Computed values

Calculations on Pb2MgSnTe4 (lead magnesium tin telluride) in R3m, no. 160 (biaxially strained by -1% in the (11-20) plane) with CHGNet 0.3.0 (machine-learned potential) yield an elastic strain energy of 0.185 meV per atom and a mean in-plane stress σ∥ (positive = tensile) of -0.211 GPa. With PBEsol+D3(BJ), we obtain for CaIrO3-type magnesium metasilicate (+2.25% [010]/[100] shear strain) an elastic strain energy of 1.419 meV per atom and a shear stress component of 2.544 GPa. With r2SCAN meta-GGA, we obtain for BeGeN2 in I-42d (+1.6% biaxial strain in the (001) plane) an elastic strain energy of 4.882 meV per atom and a mean in-plane stress σ∥ (positive = tensile) of 5.455 GPa. Calculations on MgZnTe2 (magnesium zinc telluride) in P-4m2, no. 115 (+2.4% [001] uniaxial strain) with TM yield an elastic strain energy of 1.897 meV per atom and a uniaxial normal stress (compression negative) of 0.875 GPa. With r2SCAN+D3(BJ), we obtain for BaMgBiF (barium magnesium bismuth fluoride) in P4/nmm, no. 129 (+2% (001) biaxial strain, out-of-plane dimension fixed) an elastic strain energy of 6.697 meV per atom and a mean in-plane stress σ∥ (positive = tensile) of 1.936 GPa. With PET-OMAD-S+D3(BJ) (machine-learned potential), we obtain for TeSeO6 in R-3, no. 148 (ε = +2.4% along [0001], all other strain components zero) an elastic strain energy of 4.988 meV per atom and a uniaxial normal stress (compression negative) of 6.206 GPa. With r2SCAN meta-GGA, we obtain for Al4PAs3 in R3m, no. 160 (biaxially strained by +2% in the (0001) plane) an elastic strain energy of 9.656 meV per atom and a mean in-plane stress σ∥ (positive = tensile) of 3.383 GPa. With rSCAN, we obtain for Mg2SSe in P-4m2, no. 115 (biaxially strained by +1% in the (100) plane) an elastic strain energy of 1.363 meV per atom and a mean in-plane stress σ∥ (positive = tensile) of 0.927 GPa. With GGA-PBEsol, we obtain for Si3Ge2Sn in I-4m2, no. 119 (ε = +2.4% along [001], all other strain components zero) an elastic strain energy of 4.774 meV per atom and a uniaxial normal stress (compression negative) of 2.845 GPa. With PET-OMat-S (machine-learned potential), we obtain for intermetallic HfAl5 in Cmmm, no. 65 (ε = +2% along [001], all other strain components zero) an elastic strain energy of 3.355 meV per atom and a uniaxial normal stress (compression negative) of 3.092 GPa. Calculations on B3N2As in I-4m2, no. 119 (+1.5% [110] uniaxial strain) with GFN1-xTB (tight binding) yield an elastic strain energy of 2.382 meV per atom and a uniaxial normal stress (compression negative) of 6.199 GPa. With mBEEF, we obtain for Ba2HfSe4 (barium hafnium selenide) in I4/mmm, no. 139 (+1.5% (001) biaxial strain, out-of-plane dimension fixed) an elastic strain energy of 4.770 meV per atom and a mean in-plane stress σ∥ (positive = tensile) of 1.700 GPa. With SOGGA11, we obtain for CdHg4SeTe4 in R3m, no. 160 (+4.5% (11-20) biaxial strain, out-of-plane dimension fixed) an elastic strain energy of 14.91 meV per atom and a mean in-plane stress σ∥ (positive = tensile) of 1.405 GPa. Calculations on SnGeO2 in P4mm, no. 99 (biaxially strained by -4.5% in the (001) plane) with DFT-LDA yield an elastic strain energy of 46.74 meV per atom and a mean in-plane stress σ∥ (positive = tensile) of -12.24 GPa. Calculations on Cu2CdSiS2Te2 in C2, no. 5 (+1% [001] uniaxial strain) with PET-OMat-S (machine-learned potential) yield an elastic strain energy of 0.321 meV per atom and a uniaxial normal stress (compression negative) of 0.441 GPa. With r2SCAN meta-GGA, we obtain for Sc2ZnGeN4 in I-4, no. 82 (biaxially strained by +2.4% in the (110) plane) an elastic strain energy of 11.32 meV per atom and a mean in-plane stress σ∥ (positive = tensile) of 5.956 GPa. Calculations on intermetallic Be5Pt in F-43m, no. 216 (biaxially strained by -3.6% in the (001) plane) with r2SCAN meta-GGA yield an elastic strain energy of 35.83 meV per atom and a mean in-plane stress σ∥ (positive = tensile) of -19.27 GPa. With PET-MAD-S 1.6 (machine-learned potential), we obtain for MgHg5Se4Te2 in P3m1, no. 156 (biaxially strained by -2% in the (0001) plane) an elastic strain energy of 6.005 meV per atom and a mean in-plane stress σ∥ (positive = tensile) of -1.552 GPa. Calculations on CsRb2KH4 in P4/mmm (-1.5% biaxial strain in the (001) plane) with N12 yield an elastic strain energy of 1.409 meV per atom and a mean in-plane stress σ∥ (positive = tensile) of -0.444 GPa. Calculations on zinc-blende magnesium telluride (+0.8% [001] uniaxial strain) with PET-OMat-S (machine-learned potential) yield an elastic strain energy of 0.111 meV per atom and a uniaxial normal stress (compression negative) of 0.115 GPa. With r2SCAN+rVV10, we obtain for hexagonal GeSb4Te7 in P-3m1 (+1.5% uniaxial strain along [11-20], other dimensions held) an elastic strain energy of 1.765 meV per atom and a uniaxial normal stress (compression negative) of 1.178 GPa. Calculations on Al3GaP2As2 in Amm2 (+1.6% uniaxial strain along [100]) with GFN1-xTB (tight binding) yield an elastic strain energy of 1.553 meV per atom and a uniaxial normal stress (compression negative) of 1.403 GPa. With GGA-PBEsol, we obtain for Lu2O2Te in P-3m1 (+1% biaxial strain in the (10-10) plane, other dimensions held) an elastic strain energy of 2.861 meV per atom and a mean in-plane stress σ∥ (positive = tensile) of 2.574 GPa. Calculations on ZnHgSeTe in P3m1, no. 156 (+3% (001) biaxial strain, out-of-plane dimension fixed) with GGA-PBEsol yield an elastic strain energy of 16.16 meV per atom and a mean in-plane stress σ∥ (positive = tensile) of 2.858 GPa. Calculations on In3Al2P5 (indium aluminum phosphide) in I-4m2, no. 119 (biaxially strained by +1% in the (001) plane) with PET-OMat-S (machine-learned potential) yield an elastic strain energy of 1.439 meV per atom and a mean in-plane stress σ∥ (positive = tensile) of 0.938 GPa. Calculations on cubic diamond (carbon) (+2.4% [111] uniaxial strain) with SCC-DFTB (tight binding) yield an elastic strain energy of 12.94 meV per atom and a uniaxial normal stress (compression negative) of 29.64 GPa. Calculations on Li4RaSb2 (lithium radium antimonide) in R-3m, no. 166 (biaxially strained by +0.5% in the (0001) plane) with revTPSS yield an elastic strain energy of 0.301 meV per atom and a mean in-plane stress σ∥ (positive = tensile) of 0.386 GPa. Calculations on Ba2HgO2Br2 in C2/m, no. 12 (+1.2% [001] uniaxial strain) with GGA-PBEsol yield an elastic strain energy of 0.469 meV per atom and a uniaxial normal stress (compression negative) of 0.488 GPa. Calculations on intermetallic YRuCu in Imma, no. 74 (+2% (001) biaxial strain, out-of-plane dimension fixed) with PET-OMat-S (machine-learned potential) yield an elastic strain energy of 11.40 meV per atom and a mean in-plane stress σ∥ (positive = tensile) of 5.065 GPa. Calculations on BaSrAg2P2 (barium strontium silver phosphide) in P-3m1, no. 164 (biaxially strained by -1.2% in the (0001) plane) with N12 yield an elastic strain energy of 3.303 meV per atom and a mean in-plane stress σ∥ (positive = tensile) of -2.026 GPa. Calculations on antiperovskite Sr3PbO in Pm-3m (+2% biaxial strain in the (110) plane) with vdW-DF2 yield an elastic strain energy of 6.220 meV per atom and a mean in-plane stress σ∥ (positive = tensile) of 1.705 GPa. Calculations on GaBP2 in P-4m2 (-1% uniaxial strain along [001]) with optPBE-vdW yield an elastic strain energy of 0.921 meV per atom and a uniaxial normal stress (compression negative) of -1.796 GPa.